First-principles data

formula, symmetry, functional, E_form [eV/atom]
Zr6ON, P312, r²SCAN, -1.29